According to DFT-r2SCAN, FeV2TeS5 (Cm) has a density of states within about 0.2 eV of the Fermi level of 0.275 states/eV per atom and a largest spin moment on one atom of 2.674 μB.